[r2SCAN meta-GGA] Cu2TcBr6 (R-3): largest site-resolved magnetic moment = 2.10 μ_B, saturation magnetic polarisation J_s = 0.00 T, energy gain of the FM state over the most stable alternative spin configuration = -16 meV per magnetic atom
[r2SCAN meta-GGA] YHS (P-6m2): Debye-averaged speed of sound = 4.48 km/s, longitudinal sound velocity along the fastest direction = 6.97 km/s, minimum sound velocity over all directions = 3.83 km/s, Z_ac (polycrystalline) = 29.5 MRayl, minimum lattice thermal conductivity at room temperature (Cahill model) = 1.12 W/mK